| Crystal | Space group | Case | Method | Remark | Mean threshold displacement energy for any lasting damage, over 6 random directions [eV] | Minimum threshold displacement energy E$_{d}$,min for any permanent damage, over 10 sampled recoil directions [eV] | Mean threshold displacement energy for a Frenkel pair, not necessarily of the struck atom, over 6 random directions [eV] | Lowest displacement threshold energy (Frenkel pair of any atom, not necessarily the PKA) among 10 directions [eV] |
|---|---|---|---|---|---|---|---|---|
| cubic BN | F-43m, No. 216 | N PKA, coordinated by 4 B atoms, 184-atom supercell at 0 K | r2SCAN molecular dynamics | not checked against measurements | 34.5 | 28.4 | 34.5 | 28.4 |